First-principles data

Calculations on a neutral Cu-on-Nb antisite in Nb2Co3Cu (R-3m) (24-atom cell) with optB86b-vdW yield a N(E) within ~0.4 eV of E<sub>F</sub> of 1.452 states/eV per atom, a net spin magnetisation per cell of 0.058 μB and a highest spin magnetic moment among all atomic sites of 0.006 μB.
With OFR2, we obtain for Hf<sub>6</sub>CN<sub>5</sub> (P2/m) a N(E) within ~0.4 eV of E<sub>F</sub> of 0.260 states/eV per atom.
Calculations on Ti<sub>5</sub>Si<sub>3</sub>O (P6<sub>3</sub>/mcm) with r2SCAN+rVV10 yield a N(E) within ~0.4 eV of E<sub>F</sub> of 0.498 states/eV per atom.
With LDA, we obtain for a thin (110)-oriented layer of CuNi<sub>2</sub>Sb (~10 Å thick) a N(E) within ~0.2 eV of E<sub>F</sub> of 0.621 states/eV per atom.
Calculations on the (100) surface of Ba4AsBr5 (Immm) (4.9 Å film) with r2SCAN+rVV10 yield a γ<sub>surf</sub> of 0.4 J m-2.
Calculations on Al<sub>2</sub>AuPtLa (P4/nmm) with GAM (remark: doubtful: it includes the strain energy of another functional's geometry) yield an E<sub>f</sub> of -0.5 eV per atom.
With HSE06+D3, we obtain for a sheet of PoHgSe2 (C2/m) (2 layers) (remark: doubtful) an electron effective mass m* of 0.35 mₑ.
With HSE06, we obtain for a thin (11-20)-oriented layer of ScLaSe<sub>2</sub> (approximately 12 Å thick, indexed in the ordered unit cell, with Y on the outermost La sites) a N(E) within ~0.2 eV of E<sub>F</sub> of 0.392 states/eV per atom.
Calculations on Li<sub>3</sub>PO<sub>4</sub> (I-42m) with PBEsol yield a C<sub>44</sub> of 63.03 GPa, an isotropic Poisson ratio (VRH) of 0.261, a polycrystalline longitudinal sound velocity of 7.399 km s⁻¹, a transverse acoustic velocity v<sub>T</sub> in polycrystalline form of 4.209 km s⁻¹ and a θ<sub>D</sub> from elastic constants of 654.8 K.
Calculations on ScMnRh2 (Fm-3m) with HSE06 yield a magnetic moment of 1.2 μ_B/atom.
As measured, GeTe (R3m) has an electron affinity of 4.2 eV (2e+20 carriers per cm³, from Al-Al2O3-GeTe junction, tunnelling). With rVV10, we obtain for a freestanding sheet of GeTe (P3m1) (1L) (remark: doubtful) an E<sub>vac</sub> − E<sub>CBM</sub> of 3.8 eV.
With rev-vdW-DF2, we obtain for Pb substituting for Si in Ni3Si (Pm-3m) (1 in 8) (remark: doubtful: it includes the strain energy of another functional's geometry) a substitution energy E<sub>sub</sub> of 2.8 eV.
With GFN1-xTB (tight binding), we obtain for sulfur-site chlorine (Cl<sub>S</sub>) (site 2 of 4) in W<sub>2</sub>NbTaS<sub>8</sub> (P-6m2) (1 in every 24 substituted) a N(E) within ~0.4 eV of E<sub>F</sub> of 0.489 states/eV per atom.
With vdW-DF2, we obtain for CoFeTaTi (F-43m) a N(E) within ~0.2 eV of E<sub>F</sub> of 0.802 states/eV per atom, an average electron speed at the Fermi level of 3.359 10⁵ m/s, a spin polarization around the Fermi energy of 55.46 % and a highest spin magnetic moment among all atomic sites of 1.037 μB.
Experiment gives undoped CdSe (P63mc) a band gap of 1.73 eV (bulk). Calculations on cadmium-site rhenium (Re<sub>Cd</sub>) in wurtzite CdSe (1 in every 18 substituted) with LDA yield a calculated maximum gap around the Fermi energy of 0.531 eV and a calculated E<sub>gap</sub> (HOMO-LUMO) of 0.000 eV.
Calculations on Ti<sub>4</sub>Sc<sub>4</sub>SiGe<sub>3</sub> (I4mm) with PET-OMAD-S (machine-learned potential) yield a transverse acoustic velocity v<sub>T</sub> in polycrystalline form of 3.368 km s⁻¹ and a θ<sub>D</sub> from elastic constants of 426.0 K.
Calculations on PtCu<sub>3</sub>RuTa (R3m) with PBEsol yield an E<sub>f</sub> of -0.1 eV per atom.
Calculations on NbCoSi (Pnma) with PBEsol yield a N(E) within ~0.4 eV of E<sub>F</sub> of 0.532 states/eV per atom.
Calculations on Bi<sub>2</sub>AuPd<sub>3</sub>Sb<sub>6</sub> (R-3) with PBEsol yield an E<sub>f</sub> of -0.3 eV per atom.
Calculations on the (100) surface of BaAg2BSe4 (I-42m) (6.8 Å film) with PBEsol yield a calculated energy band gap of 0.0 eV.
With r2SCAN, we obtain for sulfur-site chlorine (Cl<sub>S</sub>) (site 2 of 2) in Cd<sub>2</sub>SSe (Pmm2) (1 in every 6 substituted) a unit-cell parameter a of 4.291 Å, a unit cell dimension b of 12.82 Å, a c-axis length of 6.067 Å, an average of the 4 shortest interatomic distances from the doping site of 2.795 Å and an atomic volume change ΔΩ/Ω<sub>0</sub> of 2.539 %.
With r2SCAN, we obtain for an IrSbAs(110) slab (P2<sub>1</sub>/c) (d<sub>slab</sub> = 8.5 Å) a workfunction of 4.7 eV.
Calculations on Ga<sub>4</sub>Pd<sub>3</sub>Ba (P4/mmm) with SOGGA yield a N(E) within ~0.4 eV of E<sub>F</sub> of 0.455 states/eV per atom.
With TM, we obtain for InSbSe<sub>3</sub> (Cmc2<sub>1</sub>) an orientationally averaged effective hole mass (harmonic average) of 0.434 mₑ.
Calculations on a Cu<sub>2</sub>Pt(10-10) slab (P-3m1) (d<sub>slab</sub> = 11.6 Å) with PBEsol yield a γ<sub>surf</sub> of 2.0 J m-2.
Calculations on a Ni<sub>3</sub>Pt(10-10) slab (R-3m) (d<sub>slab</sub> = 6.0 Å) with r2SCAN+rVV10 yield a N(E) within ~0.2 eV of E<sub>F</sub> of 0.854 states/eV per atom, a spin polarization around the Fermi energy of -59.79 % and a highest spin magnetic moment among all atomic sites of 1.090 μB.
Calculations on niobium-site tungsten (W<sub>Nb</sub>) in NbTaCr<sub>2</sub>C<sub>4</sub> (R-3m) (1 in every 4 substituted) with PBEsol yield a unit-cell parameter a of 3.067 Å, a c-axis length of 28.59 Å, an average of the 6 shortest interatomic distances from the doping site of 2.164 Å and an atomic volume change ΔΩ/Ω<sub>0</sub> of -0.398 %.
With PBEsol, we obtain for sulfur-site phosphorus (P<sub>S</sub>) in MoCS (Cmc2<sub>1</sub>) (1 in every 12 substituted) a substitution energy E<sub>sub</sub> of -0.4 eV.
Calculations on a VTi<sub>2</sub>C<sub>2</sub>(001) slab (C2/m) (d<sub>slab</sub> = 16.6 Å) with PBEsol yield a calculated energy band gap of 0.0 eV.
With r2SCAN0+SOC, we obtain for ZnCd<sub>7</sub>S<sub>2</sub>Se<sub>6</sub> (Pm) a calculated maximum gap around the Fermi energy of 2.441 eV and a calculated E<sub>gap</sub> (HOMO-LUMO) of 2.441 eV.
With PBEsol, we obtain for a neutral copper interstitial (Cu<sub>i</sub>) in ZrLa<sub>6</sub>O<sub>12</sub> (R-3) (38-atom supercell) a N(E) within ~0.4 eV of E<sub>F</sub> of 0.693 states/eV per atom, a spin polarization around the Fermi energy of -4.28 %, a net spin magnetisation per cell of 0.490 μB and a highest spin magnetic moment among all atomic sites of 0.075 μB.
With PBEsol, we obtain for TiZrN (C2/m) a minimum optical phonon frequency ω<sub>min</sub> at the Γ point (imaginary modes negative) of 164.1 cm-1.